a-SiPCaO<sub>x</sub> (Si:P:Ca = 70:16:14) | r²SCAN+rVV10 (remark: a learned potential made the glass; the cells have voids) | phonon heat capacity C<sub>v</sub>(500 K) in the harmonic approximation: 0.947 J/g·K | phonon heat capacity C<sub>v</sub>(600 K) in the harmonic approximation: 1.01 J/g·K
amorphous Si58B42 oxynitride with 36% N | r²SCAN+rVV10 (remark: a learned potential made the glass) | phonon heat capacity C<sub>v</sub>(100 K) in the harmonic approximation: 0.243 J/g·K | phonon heat capacity C<sub>v</sub>(150 K) in the harmonic approximation: 0.398 J/g·K | phonon heat capacity C<sub>v</sub>(200 K) in the harmonic approximation: 0.537 J/g·K | phonon heat capacity C<sub>v</sub>(250 K) in the harmonic approximation: 0.661 J/g·K | phonon heat capacity C<sub>v</sub>(300 K) in the harmonic approximation: 0.768 J/g·K | phonon heat capacity C<sub>v</sub>(400 K) in the harmonic approximation: 0.937 J/g·K
amorphous Sn66Si27Zn7 oxide | r²SCAN+rVV10 (remark: a learned potential made the glass) | phonon heat capacity C<sub>v</sub>(500 K) in the harmonic approximation: 0.518 J/g·K | phonon heat capacity C<sub>v</sub>(600 K) in the harmonic approximation: 0.540 J/g·K
a-TiMgO<sub>x</sub> (Ti:Mg = 51:49) | r²SCAN+rVV10 (remark: a learned potential made the glass) | phonon heat capacity C<sub>v</sub>(100 K) in the harmonic approximation: 0.254 J/g·K | phonon heat capacity C<sub>v</sub>(150 K) in the harmonic approximation: 0.428 J/g·K | phonon heat capacity C<sub>v</sub>(200 K) in the harmonic approximation: 0.569 J/g·K | phonon heat capacity C<sub>v</sub>(250 K) in the harmonic approximation: 0.675 J/g·K | phonon heat capacity C<sub>v</sub>(300 K) in the harmonic approximation: 0.753 J/g·K | phonon heat capacity C<sub>v</sub>(400 K) in the harmonic approximation: 0.853 J/g·K
amorphous niobium tantalum oxide (Ta/(Nb+Ta) = 0.33) | r²SCAN+rVV10 (remark: a learned potential made the glass) | phonon heat capacity C<sub>v</sub>(500 K) in the harmonic approximation: 0.474 J/g·K | phonon heat capacity C<sub>v</sub>(600 K) in the harmonic approximation: 0.492 J/g·K
amorphous Co63Zr14Ta12Fe11 | r²SCAN (remark: a learned potential made the glass; some cells are partly ordered) | phonon heat capacity C<sub>v</sub>(100 K) in the harmonic approximation: 0.195 J/g·K | phonon heat capacity C<sub>v</sub>(150 K) in the harmonic approximation: 0.251 J/g·K | phonon heat capacity C<sub>v</sub>(200 K) in the harmonic approximation: 0.278 J/g·K | phonon heat capacity C<sub>v</sub>(250 K) in the harmonic approximation: 0.292 J/g·K | phonon heat capacity C<sub>v</sub>(300 K) in the harmonic approximation: 0.300 J/g·K | phonon heat capacity C<sub>v</sub>(400 K) in the harmonic approximation: 0.308 J/g·K
a-TiHfYO<sub>x</sub> (Ti:Hf:Y = 66:19:15) | r²SCAN+rVV10 (remark: a learned potential made the glass) | phonon heat capacity C<sub>v</sub>(100 K) in the harmonic approximation: 0.185 J/g·K | phonon heat capacity C<sub>v</sub>(150 K) in the harmonic approximation: 0.293 J/g·K | phonon heat capacity C<sub>v</sub>(200 K) in the harmonic approximation: 0.379 J/g·K | phonon heat capacity C<sub>v</sub>(250 K) in the harmonic approximation: 0.444 J/g·K | phonon heat capacity C<sub>v</sub>(300 K) in the harmonic approximation: 0.492 J/g·K | phonon heat capacity C<sub>v</sub>(400 K) in the harmonic approximation: 0.553 J/g·K
amorphous Zr84Ti16 oxide | r²SCAN+rVV10 (remark: a learned potential made the glass) | phonon heat capacity C<sub>v</sub>(100 K) in the harmonic approximation: 0.182 J/g·K | phonon heat capacity C<sub>v</sub>(150 K) in the harmonic approximation: 0.291 J/g·K | phonon heat capacity C<sub>v</sub>(200 K) in the harmonic approximation: 0.376 J/g·K | phonon heat capacity C<sub>v</sub>(250 K) in the harmonic approximation: 0.439 J/g·K | phonon heat capacity C<sub>v</sub>(300 K) in the harmonic approximation: 0.485 J/g·K | phonon heat capacity C<sub>v</sub>(400 K) in the harmonic approximation: 0.542 J/g·K
amorphous Zr67B22Nb11 | r²SCAN (remark: a learned potential made the glass) | phonon heat capacity C<sub>v</sub>(500 K) in the harmonic approximation: 0.323 J/g·K | phonon heat capacity C<sub>v</sub>(600 K) in the harmonic approximation: 0.328 J/g·K
a-SiC (atomic ratio Si:C = 47:53, 2.406 g/cc) | r²SCAN+rVV10 (remark: a learned potential made the glass; the glass is under strong stress) | phonon heat capacity C<sub>v</sub>(500 K) in the harmonic approximation: 1.04 J/g·K | phonon heat capacity C<sub>v</sub>(600 K) in the harmonic approximation: 1.10 J/g·K
glassy Al2O3-TiO2 (36.1 mol% TiO2, balance Al2O3) | r²SCAN+rVV10 (remark: a learned potential made the glass) | phonon heat capacity C<sub>v</sub>(100 K) in the harmonic approximation: 0.222 J/g·K | phonon heat capacity C<sub>v</sub>(150 K) in the harmonic approximation: 0.390 J/g·K | phonon heat capacity C<sub>v</sub>(200 K) in the harmonic approximation: 0.538 J/g·K | phonon heat capacity C<sub>v</sub>(250 K) in the harmonic approximation: 0.658 J/g·K | phonon heat capacity C<sub>v</sub>(300 K) in the harmonic approximation: 0.751 J/g·K | phonon heat capacity C<sub>v</sub>(400 K) in the harmonic approximation: 0.879 J/g·K
a-Si-La-B-O-N (cation ratio Si:La:B = 54:40:6, N/(N+O) = 0.35) | r²SCAN+rVV10 (remark: a learned potential made the glass) | phonon heat capacity C<sub>v</sub>(100 K) in the harmonic approximation: 0.184 J/g·K | phonon heat capacity C<sub>v</sub>(150 K) in the harmonic approximation: 0.270 J/g·K | phonon heat capacity C<sub>v</sub>(200 K) in the harmonic approximation: 0.340 J/g·K | phonon heat capacity C<sub>v</sub>(250 K) in the harmonic approximation: 0.397 J/g·K | phonon heat capacity C<sub>v</sub>(300 K) in the harmonic approximation: 0.442 J/g·K | phonon heat capacity C<sub>v</sub>(400 K) in the harmonic approximation: 0.509 J/g·K
a-Hf-Al-O-N (cation ratio Hf:Al = 70:30, N/(N+O) = 0.32) | r²SCAN+rVV10 (remark: a learned potential made the glass) | phonon heat capacity C<sub>v</sub>(100 K) in the harmonic approximation: 0.118 J/g·K | phonon heat capacity C<sub>v</sub>(150 K) in the harmonic approximation: 0.179 J/g·K | phonon heat capacity C<sub>v</sub>(200 K) in the harmonic approximation: 0.229 J/g·K | phonon heat capacity C<sub>v</sub>(250 K) in the harmonic approximation: 0.268 J/g·K | phonon heat capacity C<sub>v</sub>(300 K) in the harmonic approximation: 0.298 J/g·K | phonon heat capacity C<sub>v</sub>(400 K) in the harmonic approximation: 0.337 J/g·K
a-Hf-Mg-Al-O-N (cation ratio Hf:Mg:Al = 74:19:7, N/(N+O) = 0.48) | r²SCAN+rVV10 (remark: a learned potential made the glass) | phonon heat capacity C<sub>v</sub>(100 K) in the harmonic approximation: 0.118 J/g·K | phonon heat capacity C<sub>v</sub>(150 K) in the harmonic approximation: 0.176 J/g·K | phonon heat capacity C<sub>v</sub>(200 K) in the harmonic approximation: 0.222 J/g·K | phonon heat capacity C<sub>v</sub>(250 K) in the harmonic approximation: 0.257 J/g·K | phonon heat capacity C<sub>v</sub>(300 K) in the harmonic approximation: 0.283 J/g·K | phonon heat capacity C<sub>v</sub>(400 K) in the harmonic approximation: 0.317 J/g·K
a-Si-La-B-O-N (cation ratio Si:La:B = 65:30:5, N/(N+O) = 0.15) | r²SCAN+rVV10 (remark: a learned potential made the glass) | phonon heat capacity C<sub>v</sub>(100 K) in the harmonic approximation: 0.200 J/g·K | phonon heat capacity C<sub>v</sub>(150 K) in the harmonic approximation: 0.299 J/g·K | phonon heat capacity C<sub>v</sub>(200 K) in the harmonic approximation: 0.379 J/g·K | phonon heat capacity C<sub>v</sub>(250 K) in the harmonic approximation: 0.445 J/g·K | phonon heat capacity C<sub>v</sub>(300 K) in the harmonic approximation: 0.498 J/g·K | phonon heat capacity C<sub>v</sub>(400 K) in the harmonic approximation: 0.577 J/g·K
glassy Al25O62.5Ti12.5 | r²SCAN+rVV10 (remark: a learned potential made the glass) | phonon heat capacity C<sub>v</sub>(500 K) in the harmonic approximation: 0.929 J/g·K | phonon heat capacity C<sub>v</sub>(600 K) in the harmonic approximation: 0.975 J/g·K
amorphous Co63Ni21B16 | r²SCAN (remark: a learned potential made the glass) | phonon heat capacity C<sub>v</sub>(100 K) in the harmonic approximation: 0.228 J/g·K | phonon heat capacity C<sub>v</sub>(150 K) in the harmonic approximation: 0.319 J/g·K | phonon heat capacity C<sub>v</sub>(200 K) in the harmonic approximation: 0.373 J/g·K | phonon heat capacity C<sub>v</sub>(250 K) in the harmonic approximation: 0.406 J/g·K | phonon heat capacity C<sub>v</sub>(300 K) in the harmonic approximation: 0.427 J/g·K | phonon heat capacity C<sub>v</sub>(400 K) in the harmonic approximation: 0.451 J/g·K
amorphous Pd40Cu30P20Ni10 | r²SCAN (remark: a learned potential made the glass) | phonon heat capacity C<sub>v</sub>(100 K) in the harmonic approximation: 0.215 J/g·K | phonon heat capacity C<sub>v</sub>(150 K) in the harmonic approximation: 0.266 J/g·K | phonon heat capacity C<sub>v</sub>(200 K) in the harmonic approximation: 0.293 J/g·K | phonon heat capacity C<sub>v</sub>(250 K) in the harmonic approximation: 0.307 J/g·K | phonon heat capacity C<sub>v</sub>(300 K) in the harmonic approximation: 0.316 J/g·K | phonon heat capacity C<sub>v</sub>(400 K) in the harmonic approximation: 0.325 J/g·K
amorphous tin indium gallium oxide (Sn<sub>0.6</sub>In<sub>0.26</sub>Ga<sub>0.14</sub>O<sub>1.8</sub>) | r²SCAN+rVV10 (remark: a learned potential made the glass) | phonon heat capacity C<sub>v</sub>(500 K) in the harmonic approximation: 0.448 J/g·K | phonon heat capacity C<sub>v</sub>(600 K) in the harmonic approximation: 0.462 J/g·K
a-Ge–P–Te–Se (5 at.% Ge, 15 at.% P, 45 at.% Te and 35 at.% Se) | r²SCAN+rVV10 (remark: a learned potential made the glass) | phonon heat capacity C<sub>v</sub>(100 K) in the harmonic approximation: 0.194 J/g·K | phonon heat capacity C<sub>v</sub>(150 K) in the harmonic approximation: 0.224 J/g·K | phonon heat capacity C<sub>v</sub>(200 K) in the harmonic approximation: 0.239 J/g·K | phonon heat capacity C<sub>v</sub>(250 K) in the harmonic approximation: 0.248 J/g·K | phonon heat capacity C<sub>v</sub>(300 K) in the harmonic approximation: 0.253 J/g·K | phonon heat capacity C<sub>v</sub>(400 K) in the harmonic approximation: 0.259 J/g·K
amorphous Si66Ca34 oxynitride with 19% N | r²SCAN+rVV10 (remark: a learned potential made the glass) | phonon heat capacity C<sub>v</sub>(500 K) in the harmonic approximation: 0.918 J/g·K | phonon heat capacity C<sub>v</sub>(600 K) in the harmonic approximation: 0.969 J/g·K
amorphous Ni–Zr–Ti alloy (64 at.% Ni, 19 at.% Zr and 17 at.% Ti) | r²SCAN (remark: a learned potential made the glass; some cells are partly ordered) | phonon heat capacity C<sub>v</sub>(100 K) in the harmonic approximation: 0.239 J/g·K | phonon heat capacity C<sub>v</sub>(150 K) in the harmonic approximation: 0.309 J/g·K | phonon heat capacity C<sub>v</sub>(200 K) in the harmonic approximation: 0.342 J/g·K | phonon heat capacity C<sub>v</sub>(250 K) in the harmonic approximation: 0.360 J/g·K | phonon heat capacity C<sub>v</sub>(300 K) in the harmonic approximation: 0.370 J/g·K | phonon heat capacity C<sub>v</sub>(400 K) in the harmonic approximation: 0.381 J/g·K
amorphous lanthanum scandium oxide (La<sub>0.76</sub>Sc<sub>0.24</sub>O<sub>1.5</sub>) | r²SCAN+rVV10 (remark: a learned potential made the glass) | phonon heat capacity C<sub>v</sub>(100 K) in the harmonic approximation: 0.183 J/g·K | phonon heat capacity C<sub>v</sub>(150 K) in the harmonic approximation: 0.262 J/g·K | phonon heat capacity C<sub>v</sub>(200 K) in the harmonic approximation: 0.315 J/g·K | phonon heat capacity C<sub>v</sub>(250 K) in the harmonic approximation: 0.350 J/g·K | phonon heat capacity C<sub>v</sub>(300 K) in the harmonic approximation: 0.374 J/g·K | phonon heat capacity C<sub>v</sub>(400 K) in the harmonic approximation: 0.401 J/g·K
a-GeZrNbSiO<sub>x</sub> (Ge:Zr:Nb:Si = 44:31:18:7) | r²SCAN+rVV10 (remark: a learned potential made the glass) | phonon heat capacity C<sub>v</sub>(500 K) in the harmonic approximation: 0.593 J/g·K | phonon heat capacity C<sub>v</sub>(600 K) in the harmonic approximation: 0.618 J/g·K
a-NbLaO<sub>x</sub> (Nb:La = 53:47) | r²SCAN+rVV10 (remark: a learned potential made the glass) | phonon heat capacity C<sub>v</sub>(100 K) in the harmonic approximation: 0.184 J/g·K | phonon heat capacity C<sub>v</sub>(150 K) in the harmonic approximation: 0.264 J/g·K | phonon heat capacity C<sub>v</sub>(200 K) in the harmonic approximation: 0.324 J/g·K | phonon heat capacity C<sub>v</sub>(250 K) in the harmonic approximation: 0.367 J/g·K | phonon heat capacity C<sub>v</sub>(300 K) in the harmonic approximation: 0.399 J/g·K | phonon heat capacity C<sub>v</sub>(400 K) in the harmonic approximation: 0.440 J/g·K
a-TiZrLaO<sub>x</sub> (Ti:Zr:La = 50:32:18) | r²SCAN+rVV10 (remark: a learned potential made the glass) | phonon heat capacity C<sub>v</sub>(100 K) in the harmonic approximation: 0.195 J/g·K | phonon heat capacity C<sub>v</sub>(150 K) in the harmonic approximation: 0.306 J/g·K | phonon heat capacity C<sub>v</sub>(200 K) in the harmonic approximation: 0.392 J/g·K | phonon heat capacity C<sub>v</sub>(250 K) in the harmonic approximation: 0.456 J/g·K | phonon heat capacity C<sub>v</sub>(300 K) in the harmonic approximation: 0.503 J/g·K | phonon heat capacity C<sub>v</sub>(400 K) in the harmonic approximation: 0.562 J/g·K
amorphous Ga-doped In<sub>2</sub>O<sub>3</sub> (21 cation % Ga) | r²SCAN+rVV10 (remark: a learned potential made the glass) | phonon heat capacity C<sub>v</sub>(500 K) in the harmonic approximation: 0.438 J/g·K | phonon heat capacity C<sub>v</sub>(600 K) in the harmonic approximation: 0.450 J/g·K
a-TiHfAlO<sub>x</sub> (Ti:Hf:Al = 55:27:18) | r²SCAN+rVV10 (remark: a learned potential made the glass) | phonon heat capacity C<sub>v</sub>(100 K) in the harmonic approximation: 0.170 J/g·K | phonon heat capacity C<sub>v</sub>(150 K) in the harmonic approximation: 0.274 J/g·K | phonon heat capacity C<sub>v</sub>(200 K) in the harmonic approximation: 0.359 J/g·K | phonon heat capacity C<sub>v</sub>(250 K) in the harmonic approximation: 0.425 J/g·K | phonon heat capacity C<sub>v</sub>(300 K) in the harmonic approximation: 0.474 J/g·K | phonon heat capacity C<sub>v</sub>(400 K) in the harmonic approximation: 0.538 J/g·K
a-NbTaHfO<sub>x</sub> (Nb:Ta:Hf = 54:37:9) | r²SCAN+rVV10 (remark: a learned potential made the glass) | phonon heat capacity C<sub>v</sub>(500 K) in the harmonic approximation: 0.440 J/g·K | phonon heat capacity C<sub>v</sub>(600 K) in the harmonic approximation: 0.456 J/g·K
a-AlSiO<sub>x</sub> (Al:Si = 70:30) | r²SCAN+rVV10 (remark: a learned potential made the glass) | phonon heat capacity C<sub>v</sub>(100 K) in the harmonic approximation: 0.236 J/g·K | phonon heat capacity C<sub>v</sub>(150 K) in the harmonic approximation: 0.404 J/g·K | phonon heat capacity C<sub>v</sub>(200 K) in the harmonic approximation: 0.551 J/g·K | phonon heat capacity C<sub>v</sub>(250 K) in the harmonic approximation: 0.672 J/g·K | phonon heat capacity C<sub>v</sub>(300 K) in the harmonic approximation: 0.771 J/g·K | phonon heat capacity C<sub>v</sub>(400 K) in the harmonic approximation: 0.912 J/g·K
a-SiBC (atomic ratio Si:B:C = 19:17:64, 2.982 g/cc) | r²SCAN+rVV10 (remark: a learned potential made the glass) | phonon heat capacity C<sub>v</sub>(500 K) in the harmonic approximation: 1.17 J/g·K | phonon heat capacity C<sub>v</sub>(600 K) in the harmonic approximation: 1.29 J/g·K
amorphous Si86Sr8Al6 oxide | r²SCAN+rVV10 (remark: a learned potential made the glass; the cells have voids) | phonon heat capacity C<sub>v</sub>(500 K) in the harmonic approximation: 0.903 J/g·K | phonon heat capacity C<sub>v</sub>(600 K) in the harmonic approximation: 0.961 J/g·K